First-principles data

Crystal & Space group & Theory & Formation energy [eV atom⁻¹] \\
\hline
Dy7O9F3 & R3 & DFT-r2SCAN & -4.03 \\